First-principles data

With HSE06 hybrid DFT, we obtain for interstitial H near the Al₂O₃/InP(001) interface, the InP being In-terminated (0.3 Å into the InP from interface 2, the lower cation-terminated (001) face of InP against Al2O3, bonded to 1 O at charge +1, bonded to 1 O at charge -1) (remark: one site in one model; one charge is only metastable; includes a wider rearrangement of the stack; the H stays a proton, with its electrons on the stack's own atoms; not converged with the cell's size; this method missed its lab check) a Fermi level position above the InP VBM where the stable charge state changes between 0 and -1 of 1.72 eV, a trap level (0/-1) below E_C of InP of -0.40 eV, a defect level (0/-1) above E_V of a-Al₂O₃ of 3.03 eV and a trap level (0/-1) below E_C of a-Al₂O₃ of 2.41 eV.
With HSE06 hybrid DFT, we obtain for a phosphorus vacancy near the interface of HfO₂ with the In-terminated (001) surface of InP (4.9 Å into the InP from interface 2, the lower cation-terminated (001) face of InP against HfO2, at a site bonded to 4 In) (remark: one site in one model; this method missed its lab check) a Fermi level position above the InP VBM where the stable charge state changes between +1 and -1 of 0.89 eV, a trap level (+1/-1) below E_C of InP of 0.43 eV, a defect level (+1/-1) above E_V of a-HfO₂ of 2.41 eV and a trap level (+1/-1) below E_C of a-HfO₂ of 3.14 eV.